Computed values

r2SCAN run on Sc4Sb3AsO12 in R3m finished: energy of mixing from ScAsO3 and ScSbO3 in the R3m structure = 2.230 meV/atom
HSE12s run on Sc4SbAs3O12 in R3m (remark: doubtful: it includes the strain energy of another functional's geometry) finished: energy of mixing from ScAsO3 and ScSbO3 in the R3m structure = 2.655 meV/atom